Simulation summary

Task: estimate the r2SCAN+U result for Pu2OCl3 [C2/m].
Answer: energy above hull (E_hull) 15 meV per atom and calculated density 6.93 g/cc

Task: estimate the r2SCAN result for BaNd2FeS5 [I4/mcm].
Answer: bulk modulus divided by modulus of rigidity 1.76, speed of longitudinal sound waves 4.81 km s⁻¹, shear sound velocity 2.73 km s⁻¹, average elastic wave velocity vm 3.04 km s⁻¹, characteristic Debye temperature Θ 317 K and lower limit of lattice thermal conductivity 0.70 W/m-K

Task: estimate the r2SCAN result for BaSr3Cu [Pm-3m].
Answer: interband part of Im ε(ω) at a photon energy of 0.5 eV 49, interband part of Im ε(ω) at a photon energy of 0.75 eV 45, interband part of Im ε(ω) at a photon energy of 1 eV 23, interband part of Im ε(ω) at a photon energy of 1.25 eV 14, interband part of Im ε(ω) at a photon energy of 1.5 eV 16 and interband part of Im ε(ω) at a photon energy of 2 eV 8.5

Q: What does r2SCAN give for Ca2AuSn [Amm2]?
A: The mean imaginary dielectric constant ε₂ due to interband transitions at wavelengths of 800 to 2500 nm is 16.

Task: estimate the r2SCAN result for ZrV4S8 [P63/mmc].
Answer: mean Zr Bader volume 12.8 Å³, mean V Bader volume 9.5 Å³ and mean S Bader volume 22.6 Å³

Q: What does r2SCAN give for ZrRhPtAu [Pmmm]?
A: The σ_abs/V for a small spherical nanoparticle in water at λ = 400–700 nm is 6.5 μm²/μm³ and the σ_abs/V for a small spherical nanoparticle in water at λ = 700–1350 nm is 1.5 μm²/μm³.

Q: What does r2SCAN give for Sr2CuAu6Al [C2/m]?
A: The Sr 4d projected DOS at the Fermi level (states/eV per Sr atom) is 0.40, the Cu 3d projected DOS at the Fermi level (states/eV per Cu atom) is 0.11, the Au 5d projected DOS at the Fermi level (states/eV per Au atom) is 0.086 and the Al 3p projected DOS at the Fermi level (states/eV per Al atom) is 0.51.

Task: estimate the r2SCAN result for Ag2Zn2Ga [C2/c].
Answer: interband part of Im ε(ω) at a photon energy of 3 eV 13 and interband part of Im ε(ω) at a photon energy of 5 eV 2.8

Q: What does r2SCAN+rVV10 shifted to the HSE06 gap give for Ca2Ti2O5Br2 [I4/mmm]?
A: The RI at 589 nm (polarization ⊥ c) is 2.10 and the refractive index n in the crystallographic c direction at λ = 589 nm is 2.05.

Q: What does r2SCAN give for Sc8GeTe4Se3 [R-3m]?
A: The ε′(633 nm) is 3.0 and the ε″(633 nm) is 7.6.

Task: estimate the r2SCAN shifted to the HSE06 gap result for stillwellite-type PrGeBO5 [P31] (remark: 4f levels left out).
Answer: direct absorption onset at α = 1 μm⁻¹ 6.62 eV, theoretical excess of the optical onset over the energy gap 0.59 eV, direct absorption onset at α = 10 μm⁻¹ 7.25 eV, direct absorption coefficient at 589 nm 0.00 per μm and theoretical maximum power conversion efficiency of a 0.5 μm thick solar cell from direct absorption 0.0 %

Q: What does r2SCAN give for La2YGa4 [Immm]?
A: The volume dependence of the magnetic moment, ∂ln m/∂ln V is 1.70 and the incompressibility K is 56.8 GPa.

Q: What does r2SCAN+rVV10 give for phosphammite ((NH4)2HPO4)?
A: The energy above hull (E_hull) is 0.0 meV per atom, the cohesive energy is 3.94 eV/atom and the calculated density is 1.70 g/cc.
When (NH4)2HPO4 (P21/c) is measured, the density is 1.62 g/cm³ (phosphammite, measured specific gravity).

Task: estimate the r2SCAN result for Cm2O3 [P-3m1].
Answer: theoretical VBM–CBM gap 3.0 eV

Q: What does r2SCAN+U give for K2CuUCl8 [P2/m]?
A: The volume magnetization μ0M is 0.030 T.

Task: estimate the r2SCAN result for Ba4Zn [I4/mmm].
Answer: calculated density 3.89 g/cc

Q: What does r2SCAN give for Sc2IrSi [Amm2]?
A: The 3d-projected electron count per Sc site in the occupied bands is 1.8, the band center ε_3d − EF of occupied Sc states is -2.08 eV, the 5d-projected electron count per Ir site in the occupied bands is 8.1, the band center ε_5d − EF of occupied Ir states is -3.05 eV, the 3p-projected electron count per Si site in the occupied bands is 3.2 and the band center ε_3p − EF of occupied Si states is -3.10 eV.

Q: What does r2SCAN give for La4CoZn2 [P21/m]?
A: The La 5d projected DOS at the Fermi level (states/eV per La atom) is 0.90, the La 4f projected DOS at the Fermi level (states/eV per La atom) is 0.095, the Co 3d projected DOS at the Fermi level (states/eV per Co atom) is 0.64 and the Zn 3d projected DOS at the Fermi level (states/eV per Zn atom) is 0.010.

Task: estimate the r2SCAN result for AgGa5Sn [P4/mmm].
Answer: resistivity–mean free path product along the worst axis 8.55 ×10⁻¹⁶ Ω m²

Task: estimate the r2SCAN result for LaFeGe2 [P-1].
Answer: bulk modulus K 85 GPa

Task: estimate the r2SCAN result for Pd8In2Sn [Immm].
Answer: 4d-projected electron count per Pd site in the occupied bands 9.4, band center ε_4d − EF of occupied Pd states -2.66 eV, 5s-projected electron count per In site in the occupied bands 1.2, band center ε_5s − EF of occupied In states -5.94 eV, 5p-projected electron count per In site in the occupied bands 1.9 and band center ε_5p − EF of occupied In states -3.22 eV

Task: estimate the r2SCAN result for Ba2Zn4SnSi3 [P-4m2].
Answer: free-carrier plasma frequency 4.48 eV, root mean square (RMS) electron velocity on the Fermi surface 9.59 ×10⁵ m/s, resistivity–mean free path product (ρλ) 25.8 ×10⁻¹⁶ Ω m², minimum plasma frequency 1.14 eV, maximum plasma frequency 5.42 eV and best-axis ρλ 17.9 ×10⁻¹⁶ Ω m²

Task: estimate the r2SCAN result for Tb3Cu4Si4 [Immm].
Answer: 5d-projected electron count per Tb site in the occupied bands 2.4, band center ε_5d − EF of occupied Tb states -2.75 eV, 3d-projected electron count per Cu site in the occupied bands 9.7, band center ε_3d − EF of occupied Cu states -3.40 eV, 3p-projected electron count per Si site in the occupied bands 3.2 and band center ε_3p − EF of occupied Si states -2.88 eV

Q: What does r2SCAN give for pseudo-scheelite CsReO4?
A: The pressure derivative of the band gap is 16.3 meV/GPa, the theoretical bandgap volume deformation potential αV is -0.26 eV and the incompressibility K is 15.8 GPa.